DFT results

Crystal, System, Theory, Remark, Total electron-impact ionization cross section at 8 eV [Å²], Total electron-impact ionization cross section at 10 eV [Å²], Total electron-impact ionization cross section at 12 eV [Å²], Total electron-impact ionization cross section at 15 eV [Å²], Total electron-impact ionization cross section at 20 eV [Å²], Total electron-impact ionization cross section at 30 eV [Å²]
gaseous Ta(O)Me2, name: dimethyloxotantalum, binary-encounter-Bethe (BEB) theory on Hartree-Fock orbitals with an ωB97M-V threshold, not checked against measurements; Hartree-Fock's electronic state may differ from DFT's, 0.0269, 0.289, 0.605, 1.70, 4.48, 8.19